Crystal; Symmetry; Theory; Formation energy [eV/atom]
AgCu₄Er; F4̄3m, No. 216; DFT (r2SCAN); -0.26
CuGaHfSc; F4̄3m, No. 216; DFT (r2SCAN); -0.36